We ran r2SCAN on Ca4Mg3CoS8 in Fmm2 and found that its E_form is -1.73 eV per atom.
We ran PBEsol on Al6 Co3 Cu2 Ru1 in No. 107 and found that its E_form is -0.51 eV per atom.
When Be2 N2 Sr1 in No. 140 is calculated with revTPSS (remark: doubtful: it includes the strain energy of another functional's geometry), the E_form is -1.07 eV per atom.
When Fe1 K2 Ru1 S6 in No. 160 is calculated with r2SCAN-L, the E_form is -0.65 eV per atom.